At the optB86b-vdW on r2SCAN geometries level, rhodium diffusing by the vacancy mechanism in MoN (molybdenum mononitride) (space group Pnma, #62) (substituting for Mo, with an Mo vacancy partner, cell setting b < c < a) (remark: not checked against measurements; the perfect host can distort, which makes this less sure) shows an impurity–vacancy binding energy (positive if attractive) of 0.34 eV.